Computed values

With r2SCAN ΔSCF on r2SCAN+rVV10 geometries, we obtain for an O atom (in HO2; bonded to O, and to 3 La of the surface) of the adsorbed product of the step OH* + H2O2 → OOH* + H2O on hydroxylated h-La2O3(0001) with 10.0 OH nm⁻² (coverage = 0.83/nm2) (remark: not checked against measurements; one of several forms of this termination; the surface is metastable, as it has a lower form; the product may have lower forms) an O 1s CLS, initial-state component, relative to O bonded to H and O in H2O2(g) of -2.59 eV.